Computed values

We ran LDA on TiSn₃SSe₇ (P3m1) (under biaxial strain of +1.5% in the (0001) plane, other dimensions fixed) (remark: doubtful: the gap is so narrow that the bands may be crossed or inverted) and found that its computed direct band gap is 0.234 eV.
We ran r2SCAN on TiAl2 (I41/amd) (+3% biaxial strain in the (001) plane) and found that its (001) out-of-plane strain is -1.815 %.
When Sr₂MgSe₃ (P3̄m1) (same cell size and shape as Sr₂MgS₃) is calculated with r2SCAN, the incompressibility is 83 GPa.
When KCaNb2O6 (Cmmm) (+4.5% shear strain between [010] and [001]) is calculated with SevenNet-0 (machine-learned potential), the strain energy is 4.924 meV per atom and the σ_shear is 2.694 GPa.